Computed values

K2Au2TiSe4 in #21, on the lattice of K2Ag2TiSe4 by PBEsol => harmonic average of the effective mass of holes over crystal directions 0.537 m₀, median energy of optical excitations 3.672 eV